Simulation summary

monoclinic Ga₄In₃Zn₂ [#12]; DFT-r2SCAN (remark: metallic, and in good metals electrons carry most of the heat); Pugh's ductility index (B/G) 7.00; longitudinal elastic wave velocity (v_l) 3.01 km/s; shear wave velocity 1.04 km/s; average sound velocity 1.18 km/s; Debye temperature (Θ_D) 129 K; lower limit of lattice thermal conductivity 0.38 W m⁻¹ K⁻¹
tetragonal Al₈PdSc₂ [#123]; DFT-r2SCAN; reflectance dip wavelength 700 nm; dip reflectance 52 %
monoclinic C₂H₁₄N₂O₆P₂ [#14]; r²SCAN+rVV10; average Bader volume of C 8.1 Å3; average Bader volume of H 4.4 Å3; average Bader volume of P 3.8 Å3; average Bader volume of O 18.2 Å3; average Bader volume of N 12.9 Å3
orthorhombic Pr₃Tl₅ [#63]; DFT-r2SCAN; Im ε_inter at ħω = 3 eV 16; Im ε_inter at ħω = 5 eV 6.4
tetragonal Cu₄Ga₃GeY₂ [#115]; DFT-r2SCAN; 450 nm reflectance 46 %; 550 nm reflectance 53 %; 633 nm reflectance 63 %; 650 nm reflectance 66 %
triclinic C₃₆H₄₄ [#2]; DFT-HSE06; calculated band gap E_g 3.02 eV
tetragonal AlMnTi₂ [#123]; DFT-r2SCAN; formation energy from the elements -0.32 eV atom⁻¹
tetragonal MoPd₄ [#87]; DFT-r2SCAN; ρ × λ (worst axis) 10.9 ×10⁻¹⁶ Ω m²